When substitutional bromine on the sulfur site in 3R-MoS₂ (space group R3m, #160) (3a site, CN = 3 (Mo), d_avg = 2.40 Å) is calculated with DFT-HSE06 (remark: this method missed its lab check), the transition level above valence band (+1/0) is 0.87 eV and the transition level below conduction band (+1/0) is 0.43 eV. When a Ga atom (bonded to 4 O; 3.44 Å from the defect) at an O vacancy (charge 0; the missing O was bonded to 2 Ga and 1 Zn; nearest metals Zn at 1.4 Å, Ga at 1.7 Å, Ga at 3.0 Å, Ga at 3.1 Å and Ga at 3.4 Å) in non-crystalline Ga-Zn oxide of metal composition Ga:Zn = 1:1 is calculated with DFT-r2SCAN (remark: such values missed their lab check; a learned potential made the glass), the quadrupole coupling C_Q of ⁷¹Ga is 13.4 MHz and the field-gradient asymmetry η is 0.55. We ran RPBE//r2SCAN+rVV10 on the reaction (O)2AlCl* + H2O → (O)2Al(OH)* + HCl (co-reactant's ligand exchange; following O-H* + AlCl3 → O-AlCl2* + HCl and then O-H* + O-AlCl2* → (O)2AlCl* + HCl; the grafted Al is bonded to two O and one OH of the surface) on α-phase Al₂O₃(0001) surface after hydroxylation, with an areal density of bridging OH of 15.3 nm⁻² (surface supercell of 1.37 nm²) (remark: r2SCAN+rVV10 missed its lab check on barriers; the saddle may be that of another motion) and found that its activation barrier (largest rise from a minimum to a saddle) is 0.63 eV and its transition-state energy (relative to the separated reactants) is 0.35 eV. When the band of the antisymmetric C-H stretch of CH3 bonded to N (mixed with the C-H stretch of CH3 bonded to N; the lower in wavenumber of 2 such; 2 modes per cell) at the reacting site after the step HfCp(NMe2)3 → Hf(C5H5)(NMe2)2* + NMe2* on clean p(2×2)-reconstructed Si(100) surface with asymmetric dimers (simulation cell of 1.2 nm²) is calculated with rev-vdW-DF2 (remark: not checked against measurements; the product may have lower forms), the infrared intensity (per cell, field normal to the surface) is 1.1 km/mol. When interstitial H in amorphous In-Ga-Mg oxide (In:Ga:Mg = 1:1:1) (mean over sites) is calculated with DFT-r2SCAN (remark: a learned potential made the glass; not checked against measurements; the RPA puts such levels lower in energy; some of its traps are shallow in r2SCAN, and may ionise in a larger cell), the transition level below conduction band (+1/-1) is -0.44 eV and the transition level below conduction band (+1/-1, after any downhill hop at each charge) is -0.48 eV. We ran DFT-r2SCAN on an O atom (bonded to 3 In and 1 Ga; to 2 In and 1 Ga without the defect; 3.33 Å from the defect) at interstitial H (charge -1; as a hydroxyl; nearest metals In at 2.7 Å, In at 2.9 Å, Ga at 3.1 Å, Ga at 3.2 Å and In at 3.2 Å) in non-crystalline In–Ga–Zn oxide with [In]:[Ga]:[Zn] = 1:2:1 (remark: not checked against measurements; a learned potential made the glass; metals trap two of the electrons, and in HSE06 such forms are almost never as stable as charge +1; includes a lasting rearrangement of the glass; without the cell's charged background, about 0.2 eV higher per unit of positive charge; with the core hole its sign may differ) and found that its initial-state O 1s binding-energy shift (relative to its element's mean in the defect-free film) is 0.17 eV and its initial-state O 1s binding-energy shift (relative to the same atom without the defect) is -0.23 eV. When the reaction O-H* + Si2Cl6 → O-Si(SiCl3)Cl2* + HCl (first ligand exchange; SiCl3 = trichlorosilyl) on Ge(100)-2×1 covered by OH and H (one each per dimer), same-side OH arrangement along the dimer row (surface supercell of 1.28 nm²) is calculated with transition-state theory on r2SCAN+rVV10 (remark: this method missed its lab check on barriers; a barrierless path may exist; a lower path may exist), the log10 of the rate of crossing the barrier in s⁻¹ (from the gas at 1 Torr, per free site, 200 °C) is 3.7, the log10 of the rate of crossing the barrier in s⁻¹ (from the gas at 1 Torr, per free site, 300 °C) is 3.0, the log10 of the rate of crossing the barrier in s⁻¹ (from the gas at 1 Torr, per free site, 400 °C) is 2.5, the log10 of the rate constant of crossing the barrier in s⁻¹ (from the adsorbed state, 100 °C) is 8.4, the log10 of the rate constant of crossing the barrier in s⁻¹ (from the adsorbed state, 200 °C) is 9.2 and the log10 of the rate constant of crossing the barrier in s⁻¹ (from the adsorbed state, 300 °C) is 9.7. When Si solute at the Σ5(001) twist GB in bcc W (substitutional at W site, 1.0 solute atoms/nm²) is calculated with DFT-r2SCAN, the shortest Si-W distance is 2.62 Å, the Bader charge of the Si solute is -0.51 e and the expansion normal to the boundary, relative to the clean one is 0.00 Å.